DFT results

r²SCAN+rVV10 gives monoclinic AgAlP₂S₆ (C2) a field gradient Vzz (P) of -0.76 ×10²¹ V/m² and a field gradient's asymmetry (P) of 0.19.
r2SCAN gives orthorhombic Y₂AuAl (Amm2) a field gradient Vzz (Al) of 2.06 ×10²¹ V/m², a field gradient's asymmetry (Al) of 0.31, a quadrupole coupling size (Al) of 7.29 MHz and a highest NQR line (Al) of 2.15 MHz.
r²SCAN+rVV10 gives trigonal CsCdRhBr₆ (P312) a field gradient Vzz (Cs) of -6.94 ×10²¹ V/m², a field gradient's asymmetry (Cs) of 0.00, a quadrupole coupling size (Cs) of 0.576 MHz, a highest NQR line (Cs) of 0.123 MHz, a field gradient Vzz (Cd) of 2.52 ×10²¹ V/m² and a field gradient's asymmetry (Cd) of 0.00.
r2SCAN predicts that LaNiIn4 (Pmma) has a field gradient Vzz (La) of 7.34 ×10²¹ V/m², a field gradient's asymmetry (La) of 0.19, a quadrupole coupling size (La) of 36.6 MHz, a highest NQR line (La) of 7.81 MHz, a field gradient Vzz (Ni) of 1.59 ×10²¹ V/m² and a field gradient's asymmetry (Ni) of 0.39.
r2SCAN predicts that monoclinic Ba₂Ni₄CuSi₄ (C2/m) has a field gradient Vzz (Ba) of -7.97 ×10²¹ V/m², a field gradient's asymmetry (Ba) of 0.36, a quadrupole coupling size (Ba) of 45.5 MHz, a highest NQR line (Ba) of 23.2 MHz, a field gradient Vzz (Cu) of -2.76 ×10²¹ V/m² and a field gradient's asymmetry (Cu) of 0.81.
r²SCAN+U+rVV10 predicts that trigonal TlCeVCl₆ (P3̄1c) has a field gradient Vzz (Cl) of -4.92 ×10²¹ V/m², a field gradient's asymmetry (Cl) of 0.93, a quadrupole coupling size (Cl) of 9.72 MHz and a highest NQR line (Cl) of 5.52 MHz.
r2SCAN gives orthorhombic HfMnP (Pnma) a field gradient Vzz (Hf) of -6.25 ×10²¹ V/m², a field gradient's asymmetry (Hf) of 0.11, a quadrupole coupling size (Hf) of 510 MHz, a highest NQR line (Hf) of 109 MHz, a field gradient Vzz (Mn) of -1.61 ×10²¹ V/m² and a field gradient's asymmetry (Mn) of 0.82.
r2SCAN predicts that tetragonal NiPd₄Ag (P4/mmm) has a field gradient Vzz (Ni) of 3.29 ×10²¹ V/m², a field gradient's asymmetry (Ni) of 0.00, a quadrupole coupling size (Ni) of 12.9 MHz, a highest NQR line (Ni) of 6.45 MHz, a field gradient Vzz (Ag) of -1.64 ×10²¹ V/m² and a field gradient's asymmetry (Ag) of 0.00.